Simulation summary

* KCa$_7$YCu$_7$F$_{32}$ [P2, No. 3]: r2SCAN+U (remark: the magnetic order is undecided) maximum local magnetic moment 0.80 Bohr magnetons, saturation magnetization 0.02 T, magnetic energy difference ΔE = E$_{other}$ − E$_{FM}$ (lowest-energy other order) 0.0 meV per magnetic atom